First-principles data

When orthorhombic Au4Ti3Hf (space group Fmm2, no. 42) is calculated with MACE-MPA-0 (machine-learned potential), the transverse speed of sound in a polycrystal is 1.600 km/s and the elastic Debye temperature is 206.3 K.

When a neutral Nb vacancy in NbSiSe (space group P4/nmm) (48-atom cell, from the pure elements) is calculated with r2SCAN+SOC (remark: doubtful: it includes the strain energy of another functional's geometry), the defect formation energy is 2.5 eV.